Within r2SCAN+U, YMnO2(BO3) in Pnna is found to have a ρ of 4.52 g/cc and a ΔE vs. competing phases of 41 meV/atom. When Sr2GeS4 (monoclinic, P21/m) is measured, the density is 3.51 g/cm³. Within DFT-r2SCAN, Sr2GeS4 in Fd-3m is found to have a ρ of 3.40 g/cc and an E<sub>coh</sub> per atom of 4.16 eV per atom.